Calculated properties

Compound	Symmetry	System	Theory	Remark	Calculated band gap [eV]
B1 Ga3 N8 Y4	Pm, #6	lattice fixed to that of In4Ga3BN8	PBE	-	0.75
Hg1 S4 Se2 Zn5	Cm, #8	-	HSE06@PBE	-	1.83
Au1 Pd1	R-3m, #166	(10-10)-plane biaxial strain: -1%	WC	-	0.00
ordered MgSn0.5Ge0.5O3	R3, #146	-	PBE	-	2.96
Ge1 Si1 W1	Cmcm, #63	uniaxial strain ∥ [100]: +0.8%	LDA	-	0.00
O6 Sc1 Sr2 Ta1	Amm2, #38	-	r2SCAN	-	1.80
B2 Ga1 N2 P1	Cm, #8	under 10 GPa	HSE06@PBE	-	1.76
Pt8GeSi7	Pm	-3% uniaxial strain along [001], other dimensions held	PBEsol	-	0.00
Cd1 O4 Sn3	-	nanosheet	PBE	-	1.60
BiSbO4	P-4m2	at 5 GPa	r2SCAN	-	0.00
Cu1 O2 Sn1	P4mm, #99	uniaxial ε_[100] = -3%, ε_⊥ = 0	LDA+SOC	-	0.00
Ga1 Mn2 Pt1	Pmmm, #47	-	TPSS	-	0.00
Bi1 Sb3 Se6	R3m, #160	-	LAK	-	0.23
ordered Ta0.5Nb0.5MoCo4	P3m1, #156	uniaxial strain ∥ [1-100]: +1%	r2SCAN	-	0.00
ordered Ta0.5Nb0.5Re	C2/m, #12	-	r2SCAN	-	0.00
As6 Ga1 In6 Sb1	R3m, #160	under 1.5 GPa	r2SCAN	doubtful: the gap is so narrow that the bands may be crossed or inverted	0.12